1. O vacancy filled by one H in amorphous In-Ga-Zn oxide, In:Ga:Zn atomic ratio 4:1:1, E_F = E_C, 17 sampled sites capable of trapping electrons: HISS (remark: a learned potential made the glass; not checked against measurements) share of sites whose stable charge is +1 100 %
2. an O vacancy holding one H in amorphous In-Ga-Zn oxide (In:Ga:Zn = 5:1:6), 20 sampled sites that can trap electrons, Fermi level at the conduction band minimum: HISS (remark: a learned potential made the glass; not checked against measurements) share of sites whose stable charge is +1 95 %, share of sites whose stable charge is -1 5 %
3. V_O–H complex with a single H in low-density a-InGaZnO4 (density 5.53 g/cm³), E_F = E_C, 24 sampled sites capable of trapping electrons: HISS (remark: a learned potential made the glass; not checked against measurements) share of sites whose stable charge is +1 71 %, share of sites whose stable charge is -1 29 %
4. H interstitial in amorphous In-Ga-Zn-O (In:Ga:Zn = 2:1:3), E_F = E_C, 28 sampled sites capable of trapping electrons: DD-PBE0 (remark: a learned potential made the glass) share of sites whose stable charge is +1 96 %, share of sites whose stable charge is -1 4 %
5. H interstitial in amorphous In-Ga-Zn-O (In:Ga:Zn = 10:1:1), E_F = E_C, 28 sampled sites capable of trapping electrons: r²SCAN (remark: a learned potential made the glass) share of sites whose stable charge is +1 100 %
6. an O vacancy holding one H in amorphous In-Zn oxide (In:Zn = 1:2), 21 sampled sites that can trap electrons, Fermi level at the conduction band minimum: HSE06 (relaxed in HSE06) (remark: a learned potential made the glass; not checked against measurements) share of sites whose stable charge is +1 100 %